Simulation summary

Formula & Case & Method & Remark & log10 of the net rate per site in s⁻¹ at 150 °C, ignoring competing reactions & log10 of the net rate per site in s⁻¹ at 250 °C, ignoring competing reactions & log10 of the net rate per site in s⁻¹ at 350 °C, ignoring competing reactions \\
\hline
a-HfO$_{2}$ slab with 6.7 surface OH per nm² & reaction [C4H9S]* + HfCl4 → Cl* + [C4H9S]HfCl3 at a full inhibitor layer of butanethiol (bound by BuSH + OH* → C4H9S* + H2O; 3.3 per nm²), less one molecule per cell,, 1.19 nm² cell, gas at 10 Pa & transition-state theory on rev-vdW-DF2//r²SCAN+rVV10 & not checked against measurements; from a constrained structure, not a true saddle; one patch of a glass that a learned potential made; the constraint may raise the top; the separated products may be too high; with estimated vibrations & -4.5 & 0.1 & 2.3 \\